Calculated properties

| Compound | Symmetry | Functional | Spin Hall conductivity σ_SH from the r2SCAN meta-GGA [ħ/e S/cm] | Collinear spin Hall conductivity from r2SCAN with spins parallel to the spin current [ħ/e S/cm] |
|---|---|---|---|---|
| Au₄Pd₂Cu₃Te₁₂ | No. 162 | r2SCAN, intrinsic part, bands filled at 300 K | -147 | 165 |